ordered ZnS0.75Te0.25 (space group I-42m)
functional: r²SCAN+D4
electron effective mass: 0.19 electron masses

Ta4AlSi (space group I422)
functional: PET-MAD-S 1.6 (machine-learned potential)
bulk modulus: 175 GPa

AcSCl (space group F-43m), under biaxial strain of +1% in the (111) plane
functional: HSE12
remark: without LO-TO splitting
highest zone-center phonon: 221 cm⁻¹

AgRhF4 (space group Cmmm)
functional: vdW-DF3-opt1
volume: 14.5 Å³ per atom

AgAl (space group P213)
functional: LDA
density of states within about 0.2 eV of the Fermi level: 0.209 states/eV per atom

YCuIn (space group P6_3/mmc)
functional: MACE-MPA-0 (machine-learned potential)
bulk modulus: 59 GPa

MgCd2InPd6Si2 (space group R3m)
functional: HSE06
density of states within about 0.4 eV of the Fermi level: 0.290 states/eV per atom
highest zone-centre vibration of the computed cell: 414.9 cm⁻¹

SrAuSi (space group I-4m2)
functional: r²SCAN+D3(BJ)
density of states within about 0.2 eV of the Fermi level: 0.527 states/eV per atom

Ta3Ag (space group Cmmm)
functional: TM
density of states within about 0.2 eV of the Fermi level: 0.837 states/eV per atom
mean Fermi velocity: 3.833 10⁵ m/s

aluminum phosphide (AlP) (space group P4_2/mnm), ε_[001] = +3%, uniaxial
functional: PBEsol
calculated band gap: 1.26 eV
experiment: unstrained AlP (phase not stated): band gap = 2.45 eV (approximate)

B3 beryllium selenide, under biaxial strain of -1.2% in the (111) plane
functional: GFN1-xTB (tight binding)
lowest optical phonon at the zone centre (negative if imaginary): 561.0 cm⁻¹

SrPdIn (space group P-6m2)
functional: SevenNet-l3i5 (machine-learned potential)
remark: doubtful: it relaxed to a cell whose proportions differ from the given one's by over 8%
bulk modulus: 43 GPa

TaNb2Mo3 (space group Cmmm)
functional: r2SCAN
lowest optical phonon at the zone centre (negative if imaginary): 121.8 cm⁻¹

AlO (space group Immm)
functional: mBEEF
calculated band gap: 2.36 eV

ScCuSeTe (space group R-3m)
functional: GAM
calculated band gap: 0.68 eV

Ta2Ti4C3 (space group P3m1)
functional: r²SCAN+SOC
formation energy: -0.73 eV per atom

GaAl6As5P2 (space group R3m)
functional: PBEsol
remark: without LO-TO splitting
highest zone-center phonon: 440 cm⁻¹

ordered SrS0.5Se0.5 (space group P4/mmm), under biaxial strain of -2.25% in the (110) plane
functional: optB86b-vdW
calculated smallest direct gap: 2.141 eV

mercury(II) hexafluorosilicate (HgSiF6) (space group R-3), in the HgGeF6 lattice
functional: r²SCANh+SOC
calculated smallest direct gap: 4.959 eV

Fe2AlGa3 (space group C2)
functional: r2SCAN
highest zone-centre vibration of the computed cell: 352.5 cm⁻¹
largest spin moment on one atom: 2.087 μB

ordered Hg0.25Zn0.75S (space group Cm), at 1 GPa
functional: r2SCAN
remark: without LO-TO splitting
highest zone-center phonon: 338 cm⁻¹

TiCuZnGa (space group Pmmm)
functional: PET-OMat-S (machine-learned potential)
formation energy: -0.26 eV per atom

Cs2H2SSe (space group Pm)
functional: r2SCAN
hole mass (harmonic mean over directions): 1.121 m_e

BaCaAg2P2 (space group P-3m1)
functional: PET-MAD-S 1.6 (machine-learned potential)
remark: without LO-TO splitting
highest zone-center phonon: 231 cm⁻¹

BaGa4Si3 (space group P4/mmm), in the BaGa4Al3 lattice
functional: vdW-DF-C09
density of states within about 0.2 eV of the Fermi level: 0.350 states/eV per atom

Ru3Zn (space group P4/mmm)
functional: r²SCAN+SOC
density of states within about 0.2 eV of the Fermi level: 1.100 states/eV per atom

L12 NbCo3
functional: PBEsol
density of states within about 0.4 eV of the Fermi level: 1.070 states/eV per atom
highest zone-centre vibration of the computed cell: 282.1 cm⁻¹

Cd5S2SeTe2 (space group C2/m)
functional: MACE-MPA-0 (machine-learned potential)
formation energy: -0.41 eV per atom

Cd3HgSeTe3 (space group R3m)
functional: HISS
calculated smallest direct gap: 1.164 eV
hole mass (harmonic mean over directions): 0.204 m_e
shear modulus (Hill average): 16.64 GPa
Young's modulus (Hill average): 44.53 GPa
elastic constant C11: 72.93 GPa
elastic constant C12: 34.59 GPa

Y4AsSbBi2 (space group P2/m)
functional: PET-MAD-S 1.6 (machine-learned potential)
bulk modulus: 56 GPa

9R-barium ruthenate (space group R-3m), ε_[11-20] = -3.6%, uniaxial
functional: r2SCAN
lattice constant a: 5.762 Å
lattice constant c: 21.70 Å
density: 7.044 g/cm³
mean distance to the nearest neighbour: 2.140 Å
shortest distance from Ru to its first shell of neighbours: 1.954 Å
longest distance from Ru to its first shell of neighbours: 2.011 Å
experiment: unstrained BaRuO3 (9R, R-3m): a = 5.747, c = 21.602 Å

Pd3Al (space group I4/mmm)
functional: PBEsol
density of states within about 0.2 eV of the Fermi level: 0.498 states/eV per atom
mean Fermi velocity: 4.973 10⁵ m/s
shear modulus (Hill average): 46.81 GPa
Young's modulus (Hill average): 129.8 GPa
elastic constant C11: 212.1 GPa
elastic constant C12: 178.3 GPa